rhombohedral CsScO2 (space group R-3m)
functional: r2SCAN
remark: with most of the surface rearranged
average surface energy γ_avg of the Wulff particle: 0.22 J m-2
surface area fraction of the dominant form on the equilibrium crystal shape: 36 %
Wulff shape flatness: 1.46
elongation of the Wulff polyhedron: 1
sphericity (Wulff construction): 0.90
ΔE_f (5 nm particle): -2.767 eV per atom

orthorhombic BeGaB3O7 (space group C2221)
functional: HSE06
magnetic moment per atom: 0.0 μB/atom